[PBEsol] NbRh3Al2 [P4/mmm, #123]: calculated energy gap = 0.00 eV
[PBEsol] Zn2GeTe4 [I-42m]: calculated energy gap = 0.35 eV
[mTASK] Sr2Ti2SnO8 [C2/m, #12]: calculated energy gap = 4.12 eV
[PBEsol] Si6CSn2Ge3 [C2, #5], (001) biaxial strain, ε = -1.6%: calculated energy gap = 0.00 eV
[HSE06] HgCu2S2Te [P3m1, #156]: calculated energy gap = 0.00 eV
[HSE06] HfTiSn2C4 [P3m1, #156], (11-20) biaxial strain, ε = -1%: calculated energy gap = 1.78 eV
[SCAN] 1T-VSe2, (0001) biaxial strain, ε = -1.6%: calculated energy gap = 0.00 eV
[PBEsol] MoV5 [Cmmm, #65]: calculated energy gap = 0.00 eV